Calculated properties

At the LDA level, the (11-20) surface of MoRhCo2 (space group P3m1) (4.0 Å film) shows a net moment of 0.9 μB/atom. According to HSE06, a (100)-oriented film of Rh6CoPt2 (roughly 11 angstroms thick, using the ordered phase's crystallographic axes, outermost rhodium atoms replaced by ruthenium) has a net moment of 1.0 μB/atom. At the r2SCAN level, the (110) surface of Ba2PoMnO6 (space group Fm-3m) (5.8 Å film) (remark: not the ground state) shows a net moment of 0.3 μB/atom. According to PBEsol, the (010) surface of CoMnS3 (space group P21/m) (9.8 Å film) (remark: doubtful) has a net moment of 0.2 μB/atom. At the PBEsol level, TiVO4 (100) (space group Pmma, orthorhombic) (5.7-Å-thick slab) shows a net moment of 0.1 μB/atom. According to HSE06, a (010)-oriented film of TiPt2 (approx. thickness 8 Å, Ag instead of the outermost Pt) has a net moment of 0.4 μB/atom. At the r2SCAN+rVV10 level, Co2Cu3Al2 (11-20) (space group R3m, rhombohedral) (6.5-Å-thick slab) shows a net moment of 0.5 μB/atom. At the HSE06 level, a (110)-oriented film of Co2PtNi2 (roughly 7 angstroms thick, using the ordered phase's crystallographic axes, outermost platinum atoms replaced by manganese) (remark: doubtful: the cells may be in different spin or electronic states, so their differences needn't come from the stated change) shows a net moment of 1.6 μB/atom. According to r2SCAN, FeCo3 (11-20) (space group R-3m, rhombohedral) (7.4-Å-thick slab) has a net moment of 2.1 μB/atom. According to r2SCAN, PdNi7 (11-20) (space group R-3m, rhombohedral) (5.0-Å-thick slab) has a net moment of 0.8 μB/atom. According to AM05, U2Co3Ge (space group P63/mmc) has a net moment of 0.0 μB/atom. According to PBEsol, NiCu5 (space group P-3m1, trigonal) has a net moment of 0.0 μB/atom. At the r2SCAN level, Co4Ni4Cu5Ru (space group Pm, monoclinic) shows a net moment of 0.7 μB/atom. At the HSE12 level, MnCu2Zn6 (space group C2/m, monoclinic) (remark: not the ground state) shows a net moment of 0.5 μB/atom. At the HSE06 level, LaMn2SiN (100) (space group Cmcm, orthorhombic) (7.6-Å-thick slab) (remark: not the ground state) shows a net moment of 1.3 μB/atom. At the PBEsol+D3(BJ)-ATM level, U2Pt2In (100) (space group P4/mbm, tetragonal) (11.5-Å-thick slab) (remark: not the ground state) shows a net moment of 0.9 μB/atom. According to PBEsol, MgLa2FeSe6 (space group R-3, rhombohedral) has a net moment of 0.1 μB/atom. According to optB86b-vdW, Sr2Mn4Si3Ge (space group Amm2, orthorhombic) (remark: doubtful: the result may owe much to the strain of another method's geometry) has a net moment of 1.2 μB/atom. At the PBEsol level, a (100)-oriented film of WCo3 (thickness ≈ 8 Å, indexed as {0001} in the underlying hexagonal cell, Ir substituted for the outermost Co) shows a net moment of 0.2 μB/atom. According to PBEsol, CoCu3Al5 (space group I-4m2, tetragonal) has a net moment of 0.1 μB/atom. At the HSE06 level, ordered Hf0.8Zr0.2Co (110) (space group P4/mmm, tetragonal) (4.4-Å-thick slab) (remark: doubtful) shows a net moment of 0.1 μB/atom. At the HSEsol level, MnPt3 (0001) (space group P63/mmc, hexagonal) (4.5-Å-thick slab) shows a net moment of 1.4 μB/atom. At the HSE06 level, FePd6Zn5 (100) (space group C2/m, monoclinic) (13.0-Å-thick slab) shows a net moment of 0.3 μB/atom. At the rVV10 level, the (110) surface of FePt2 (space group I4/mmm) (9.6 Å film) shows a net moment of 1.2 μB/atom. At the MS-B86bl level, WFePt2 (100) (space group I4/mmm, tetragonal) (7.5-Å-thick slab) shows a net moment of 0.6 μB/atom. At the rev-vdW-DF2+U level, the (100) surface of K3NiO2 (space group P42/mnm) (12.0 Å film) shows a net moment of 0.2 μB/atom. According to PBEsol, Pb2ZnReO6 (space group I4/m, tetragonal) has a net moment of 0.1 μB/atom. According to r2SCAN, a (100) film of LaCoNiP2 (about 8 Å thick, with Gd for the outermost La) has a net moment of 0.8 μB/atom. According to SCAN, Mg2ZnNiO4 (space group Cmmm) (remark: not the ground state) has a net moment of 0.2 μB/atom. At the MS1 level, a (100) film of Ir8Rh (about 8 Å thick ({110} on the underlying cubic axes), with Ni for the outermost Ir) shows a net moment of 0.3 μB/atom. According to rVV10, a sheet of Cr2Se2ClI (space group Pmm2) (1 layer) has a net moment of 1.0 μB/atom. According to HISS, the (100) surface of NaMn3O6 (space group C2/m) (9.4 Å film) has a net moment of 1.0 μB/atom.